Rb₂Ag₂SiS₄ in C2/c / r2SCAN+rVV10 / heat of formation: -0.92 eV/atom